bilayer of MoSSe (S-Mo-Se from the bottom) on WSe2 midway between AbA BcB and AbA CaC stacking, sites lettered from the bottom, anions in capitals, strained to a common lattice | HSE06-D3(BJ) on r2SCAN+rVV10 geometries (remark: not checked against measurements) | potential step (top vacuum minus bottom vacuum): 696.4 mV
bilayer of WSSe (Se-W-S from the bottom) on MoSSe (Se-Mo-S from the bottom) in AbA AcA stacking, sites lettered from the bottom, anions in capitals, strained to a common lattice | optB86b-vdW (remark: not checked against measurements) | potential step (top vacuum minus bottom vacuum): -1402.0 mV
5-layer stack of BN in Ab Bc Ab Bc Cb stacking, sites lettered from the bottom, anions in capitals | HSE06-D3(BJ) on r2SCAN+rVV10 geometries (remark: not checked against measurements) | potential step (top vacuum minus bottom vacuum): 113.6 mV | 2D electric polarization along the upward surface normal: 1.006 pC/m
5-layer MoS2 with AbA BcB CaC AbA BcB stacking, sites lettered from the bottom, anions in capitals | HSE06-D3(BJ) on r2SCAN+rVV10 geometries (remark: not checked against measurements) | potential step (top vacuum minus bottom vacuum): -204.6 mV | 2D electric polarization along the upward surface normal: -1.812 pC/m
two-layer vdW heterostructure stacked AbA BcB with MoSe2 beneath MoSSe (S-Mo-Se from the bottom), sites lettered from the bottom, anions in capitals, strained to a common lattice | HSE06-D3(BJ) on r2SCAN+rVV10 geometries (remark: not checked against measurements) | potential step (top vacuum minus bottom vacuum): 650.1 mV
a bilayer of H-MoSTe (Te-Mo-S from the bottom) on WSe2 in AbA AbA stacking, sites lettered from the bottom, anions in capitals, strained to a common lattice | optB86b-vdW (remark: not checked against measurements) | potential step (top vacuum minus bottom vacuum): -1396.7 mV
a 3-layer stack of MoSe2 in AbA BcB CaC stacking, sites lettered from the bottom, anions in capitals | HSE06-D3(BJ) on r2SCAN+rVV10 geometries (remark: not checked against measurements) | potential step (top vacuum minus bottom vacuum): -94.5 mV | 2D electric polarization along the upward surface normal: -0.837 pC/m
an antiparallel bilayer of PtS2 on H-MoTe2 in AbA AcB stacking, sites lettered from the bottom, anions in capitals, strained to a common lattice | optB86b-vdW (remark: not checked against measurements) | potential step (top vacuum minus bottom vacuum): -164.4 mV